First-principles data

Ti5P3 (space group P63/mcm), neutral P interstitial, 32-atom cell | r2SCAN meta-GGA | density of electronic states g(E) within roughly 0.4 eV on either side of the Fermi level 0.658 states/eV per atom
MgCo₂P₂ (space group I4/mmm, no. 139) | HSE06 hybrid DFT | density of electronic states g(E) within roughly 0.4 eV on either side of the Fermi level 0.346 states/eV per atom
Ni₃In₇ (space group Im3̄m, no. 229) | GGA-PBEsol | density of electronic states g(E) within roughly 0.4 eV on either side of the Fermi level 0.290 states/eV per atom
IrPtPd₂Ge₄ (space group Pm, no. 6) | GGA-PBEsol | density of electronic states g(E) within roughly 0.4 eV on either side of the Fermi level 0.287 states/eV per atom | G_Hill 65.84 GPa | Hill Young's modulus E_H 174.5 GPa | highest Gamma-point phonon wavenumber of the calculated cell 260.3 cm^-1 | mixing enthalpy with respect to Pmn21 IrPdGe₂ and Pmn21 PtPdGe₂ -1.622 meV atom⁻¹ | ν_H 0.325
C15 LaRh₂ (space group Fd3̄m, no. 227), Au replacing Rh, 1 in 16 | optPBE-vdW (remark: doubtful: the average over energy may be far from the value at the Fermi level itself, and can even change the other way) | density of electronic states g(E) within roughly 0.4 eV on either side of the Fermi level 0.617 states/eV per atom
V5S4 (space group I4/m) | HISS | density of electronic states g(E) within roughly 0.4 eV on either side of the Fermi level 0.356 states/eV per atom
WNbVCrC₃ (space group Pm, no. 6) | r2SCAN meta-GGA | density of electronic states g(E) within roughly 0.4 eV on either side of the Fermi level 0.587 states/eV per atom
Y₂PdAs₂ (space group P6₃mc, no. 186), Pt replacing Pd, 1 in 8 | HSE06 hybrid DFT (remark: doubtful) | density of electronic states g(E) within roughly 0.4 eV on either side of the Fermi level 0.121 states/eV per atom
Ru₅Pt (space group P6̄2m, no. 189), neutral Ru monovacancy (next to 2 Pt and 10 Ru), 36-atom cell | GGA-PBEsol | density of electronic states g(E) within roughly 0.4 eV on either side of the Fermi level 0.936 states/eV per atom
D019 Ti₃Sn (space group P6₃/mmc, no. 194), Pt replacing Sn, 8.33% Pt | r2SCAN+SOC (remark: doubtful: the average over energy may be far from the value at the Fermi level itself, and can even change the other way) | density of electronic states g(E) within roughly 0.4 eV on either side of the Fermi level 1.098 states/eV per atom
Ba₂Pt₅Si (space group I4mm, no. 107), Pb replacing Si, 1 in 4 | GGA-PBEsol | density of electronic states g(E) within roughly 0.4 eV on either side of the Fermi level 0.378 states/eV per atom
Ca₂RhN₂ (space group I4/mmm, no. 139), neutral Ca antisite on the Rh site, 25-atom cell | GGA-PBEsol | density of electronic states g(E) within roughly 0.4 eV on either side of the Fermi level 0.596 states/eV per atom